Simulation summary

Y2Rh4InGe3 [P-4m2] was studied in r2SCAN meta-GGA, where its 11 component of the elastic stiffness tensor in Voigt notation equals 165 GPa, its 12 component of the elastic stiffness tensor in Voigt notation equals 133 GPa, its 13 component of the elastic stiffness tensor in Voigt notation equals 131 GPa, its 33 component of the elastic stiffness tensor in Voigt notation equals 180 GPa, its 44 component of the elastic stiffness tensor in Voigt notation equals 38.6 GPa and its 66 component of the elastic stiffness tensor in Voigt notation equals 61.7 GPa.
Within r2SCAN meta-GGA, hexagonal Sc3SiN2 [P63/mmc, hexagonal] is found to have a 11 component of the elastic stiffness tensor in Voigt notation of 299 GPa, a 12 component of the elastic stiffness tensor in Voigt notation of 76.6 GPa, a 13 component of the elastic stiffness tensor in Voigt notation of 79.4 GPa, a 33 component of the elastic stiffness tensor in Voigt notation of 313 GPa and a 44 component of the elastic stiffness tensor in Voigt notation of 117 GPa.
Within r2SCAN+rVV10, orthorhombic Bi2CuSnSe5 [Cmc21, orthorhombic] is found to have a 44 component of the elastic stiffness tensor in Voigt notation of 15.2 GPa, a 55 component of the elastic stiffness tensor in Voigt notation of 19.3 GPa and a 66 component of the elastic stiffness tensor in Voigt notation of 19.5 GPa.
monoclinic CuSO3 [C2/m, monoclinic] was studied in r2SCAN+rVV10, where its 46 component of the elastic stiffness tensor in Voigt notation equals 4.6 GPa.
orthorhombic Sr3LaIn2 [Pmc21, orthorhombic] was studied in r2SCAN meta-GGA, where its 11 component of the elastic stiffness tensor in Voigt notation equals 48.8 GPa, its 12 component of the elastic stiffness tensor in Voigt notation equals 16.0 GPa, its 13 component of the elastic stiffness tensor in Voigt notation equals 20.7 GPa, its 22 component of the elastic stiffness tensor in Voigt notation equals 52.7 GPa, its 23 component of the elastic stiffness tensor in Voigt notation equals 14.0 GPa and its 33 component of the elastic stiffness tensor in Voigt notation equals 31.1 GPa.
Within r2SCAN meta-GGA, Gd2TiO5 [P21/c] is found to have a 44 component of the elastic stiffness tensor in Voigt notation of 54.9 GPa, a 55 component of the elastic stiffness tensor in Voigt notation of 14.7 GPa, a 66 component of the elastic stiffness tensor in Voigt notation of 65.1 GPa, a 15 component of the elastic stiffness tensor in Voigt notation of 23.2 GPa, a 25 component of the elastic stiffness tensor in Voigt notation of 1.6 GPa and a 35 component of the elastic stiffness tensor in Voigt notation of -11.9 GPa.
Sc3AgAl3Sn2 [P-62m] was studied in r2SCAN meta-GGA, where its 11 component of the elastic stiffness tensor in Voigt notation equals 129 GPa, its 12 component of the elastic stiffness tensor in Voigt notation equals 65.0 GPa, its 13 component of the elastic stiffness tensor in Voigt notation equals 57.7 GPa, its 33 component of the elastic stiffness tensor in Voigt notation equals 148 GPa and its 44 component of the elastic stiffness tensor in Voigt notation equals 53.8 GPa.
Within r2SCAN meta-GGA, monoclinic Zr2Ti2Co [C2/m, monoclinic] is found to have a 11 component of the elastic stiffness tensor in Voigt notation of 171 GPa, a 12 component of the elastic stiffness tensor in Voigt notation of 68.3 GPa, a 13 component of the elastic stiffness tensor in Voigt notation of 90.2 GPa, a 22 component of the elastic stiffness tensor in Voigt notation of 169 GPa, a 23 component of the elastic stiffness tensor in Voigt notation of 81.8 GPa and a 33 component of the elastic stiffness tensor in Voigt notation of 146 GPa.